DFT results

Within vdW-DF2, InN (F-43m) (+1.6% biaxial strain in the (001) plane) is found to have a min. optical phonon freq. at Γ (imag. as negative) of 392.6 cm⁻¹.

SrCaLa2Au (P4/mmm) (on the lattice of SrCaLa2Rh) was studied in r2SCAN+SOC, where its theoretical band gap equals 0.00 eV.

N2SeS2O2 (C2/c) was studied in r2SCAN+D3(BJ), where its theoretical band gap equals 1.69 eV.

Within SG4, La2Pd2Si (Immm) (remark: doubtful: it includes the strain energy of another functional's geometry) is found to have an E_f of -0.85 eV/atom.